Calculated properties

| Compound | Symmetry | System | Method | Result |
|---|---|---|---|---|
| SnGeSiO6 | P2, monoclinic | - | PBEsol | conduction-band effective mass 0.48 m0 |
| HfNb3N4 | Imm2 | +2% biaxial strain in the (100) plane | r2SCAN | length of lattice vector a 2.968 angstrom; b-axis lattice constant 11.32 angstrom; unit cell dimension c 5.316 angstrom; ρ_calc 9.545 g/cm^3; ⟨dNN⟩ 2.226 angstrom; shortest Hf nearest-neighbour distance 2.257 angstrom |
| Ga4AlAs4Sb | Imm2, orthorhombic | ε_[001] = -3.6%, uniaxial | GFN1-xTB (tight binding) | strain energy 4.353 meV per atom; uniaxial tensile stress (negative in compression) -1.498 GPa |
| CsNaClI | R3m | - | LDA | volume per atom 34 Å^3/atom |